With HSE06@PBE, we obtain for the (110) surface of orthorhombic tridymite (SiO2) in C2221 (4.4 Å film) an ionization potential of 9.73 eV. Experimentally, SiO2 (amorphous) has an ionisation energy of 9.4 eV.